Simulation summary

Crystal	Space group	Case	experiment	Theory	Remark	Result
Ba2BiSb2	Immm	-	-	r2SCAN+rVV10	-	mass density 6.60 g/cm3; formation energy ΔE_cp relative to the most competing phases -4 meV/atom; cohesive energy E_c 3.54 eV per atom; electronic density of states at the Fermi level N(E_F) 0.43 per eV per atom
hexagonal ZrFe₆Sn₆	P6/mmm	-	-	r2SCAN meta-GGA	-	bulk modulus 115 GPa
Sb2TeS2	Pnma	-	-	r2SCAN+rVV10	-	hydrogenic acceptor binding energy 5.8 meV; effective Bohr radius of a hydrogenic acceptor 24.7 Å; shallow-donor binding energy in the hydrogenic effective-mass approximation 2.1 meV; orbit radius of a donor electron in the hydrogenic model 67.2 Å; ε_static (point-charge screening) 53.1
Sc14Zr21N28S	R-3	no spin	-	r2SCAN meta-GGA	-	V/N 13 Å³ per atom
triclinic Ag₂₄OsP₇Te₃₂	P1	-	-	r2SCAN+rVV10	-	bulk modulus 36 GPa
orthorhombic ScPtGe	Pnma	-	-	r2SCAN meta-GGA	-	bulk modulus 148 GPa
hexagonal MoN₂ (molybdenum dinitride)	P6̄m2	O interstitial	-	r2SCAN meta-GGA	-	interstitial oxygen binding energy -3.91 eV; volume occupied by a single inserted O atom 11.9 Å^3; O-induced change in net cell magnetic moment (one atom added) 0.00 Bohr magnetons
GdTiSbO6	P312	-	-	HSE06 hybrid DFT	-	calculated band gap 4.6 eV
WC-type vanadium(III) nitride(112̄0) slab	-	-	-	r2SCAN meta-GGA	-	surface energy per unit area 3.6 J/m²
monoclinic Ag₂CdSiSeS₃(110) slab	Cm	-	-	r2SCAN meta-GGA	-	surface energy per unit area 0.4 J/m²
tetragonal ScHf₄N₄	I4/m	isolated Sb impurity	-	r2SCAN meta-GGA	-	enthalpy of solution of Sb 3.87 eV; Sb dissolution enthalpy under solute-saturated conditions 4.97 eV; relaxation volume of the Sb solute 14.6 Å^3
orthorhombic La₂Au₃Sb	Pmm2	-	-	r2SCAN+rVV10	-	elongation of the equilibrium morphology 1.01; Wulff shape flatness 1.31; Wulff-averaged surface energy 0.943 J/m²; formation energy of a 5 nm nanoparticle -0.746 eV per atom; Wulff shape sphericity Ψ 0.91
TiNb7Si8O32	I-42m	-	-	HSE06 hybrid DFT	-	maximum on-site magnetic moment 0.79 Bohr magnetons; magnetic polarization J 0.07 T; energy change from FM to the most stable non-FM ordering -8 meV per magnetic atom
Ca5Ni2Sb	I4/mcm	-	-	r2SCAN meta-GGA	-	mass density 3.38 g/cm3; formation energy ΔE_cp relative to the most competing phases 53 meV/atom; cohesive energy E_c 3.19 eV per atom; electronic density of states at the Fermi level N(E_F) 0.51 per eV per atom
rhombohedral Hf₂Nb₂C₃	R3̄m	-	-	GGA-PBEsol	-	enthalpy of formation -0.8 eV per atom
Cu2ZnSiTe2S2	C2	-	-	r2SCAN meta-GGA	-	enthalpy of formation -0.4 eV per atom
trigonal Sr₂SF₂	P3̄m1	-	-	r2SCAN meta-GGA	-	magnetic moment per atom 0.0 μB per atom
hexagonal Ti₁₀Ge₃As₃	P6̄2m	-	-	DFT-LDA	-	shear modulus 64 GPa; elastic modulus 168 GPa
TaV2C2	R-3m	(01-15) surface	-	DFT-LDA	-	surface energy per unit area 2.4 J/m²
orthorhombic Sc₅Sb₂Se	Pnma	-	-	r2SCAN+rVV10	-	V/N 22 Å³ per atom
zinc-blende AlAs	F-43m	(110) surface	AlAs (F-43m): ionisation energy = 6 eV, electron affinity = 3.5 eV (approximate value)	HSE06, as a correction to r2SCAN+rVV10	-	ionisation potential at the HSE06 level 5.78 eV; HSE06 electron affinity 3.71 eV
Hf2TiN3	I4/mmm	(001) surface	-	PET-MAD, on structures that it relaxed and DFT didn't	on (001), with the saddle 0.01 eV below the gas	activation energy for dissociative chemisorption of H₂O(g) (ML potential energies and geometries) 0.00 eV
orthorhombic RbCaBr₃ (rubidium calcium tribromide)	Pnma	neutral vacancy on the Ca sublattice, Ca-rich	-	r2SCAN+rVV10	-	formation energy 8.4 eV
triclinic PtSc₇W₁₂O₄₈	P1	-	-	HSE06 hybrid DFT	-	calculated band gap 2.7 eV